## TiSnO4 [I-4m2], 1 + 1 superlattice
rigid-ion Morse (force field) results
volume: 12 Å³/atom

## CaMgPH [R-3m], +2% biaxial strain in the (11-20) plane
r2SCAN+D4 results
calculated smallest direct gap: 2.545 eV